BEEF-vdW run on LiAgAl2Te4 in I-42m finished: enthalpy of formation = -0.52 eV atom⁻¹
r²SCAN+D3(BJ)-ATM run on YAsV2O8 in I-4m2 finished: enthalpy of formation = -2.50 eV atom⁻¹
LDA run on ScIrNiIn in F-43m finished: enthalpy of formation = -0.57 eV atom⁻¹
SG4 run on Au3SnSb2 in I4/mmm finished: enthalpy of formation = -0.09 eV atom⁻¹